Simulation summary

r2SCAN+U+rVV10 predicts that monoclinic AgV2Br8 (silver vanadium bromide) in C2/m, no. 12 has a V/N of 31 A^3/atom.